{"compound": "N_O in a-InGaZnO₄", "system": "charge +1, as N bonded to an O, with O bonded to Zn at 2.03 Å, Zn at 2.13 Å, In at 2.36 Å, and N bonded to Ga at 1.93 Å, Ga at 2.00 Å, In at 2.39 Å", "method": "DFT-r2SCAN", "remark": "a learned potential made the glass", "O-N bond length [Å]": 1.517, "highest harmonic wavenumber of the defect's atoms, with the host held [cm-1]": 777, "Bader charge of that O [e]": -0.89, "Bader charge of that N [e]": -0.89}